Computed values

compound	space group	method	result
Cd3HgS5Zn	R3m	Stillinger-Weber (force field)	elastic constant C44 32.73 GPa; Poisson's ratio (Hill average) 0.277; longitudinal speed of sound in a polycrystal 4.734 km/s; transverse speed of sound in a polycrystal 2.631 km/s; elastic Debye temperature 303.4 K
Co2Ni3Pt2	R-3m	EAM (force field)	elastic constant C44 56.14 GPa; Poisson's ratio (Hill average) 0.353
NbVRu2	P4/mmm	PET-MAD-S 1.6 (machine-learned potential)	elastic constant C44 37.16 GPa; Poisson's ratio (Hill average) 0.374; longitudinal speed of sound in a polycrystal 5.175 km/s; transverse speed of sound in a polycrystal 2.323 km/s; elastic Debye temperature 318.3 K
Mo4NiTa5	P4/mmm	EAM (force field)	elastic constant C44 90.47 GPa; Poisson's ratio (Hill average) 0.328; longitudinal speed of sound in a polycrystal 4.721 km/s; transverse speed of sound in a polycrystal 2.390 km/s; elastic Debye temperature 314.9 K